GGA-PBEsol gives B2 H4 O4 in P21/c an a of 7.851 Å, a unit-cell edge length b of 7.525 Å, a lattice parameter c of 7.627 Å and a lattice parameter β of 121.84 °.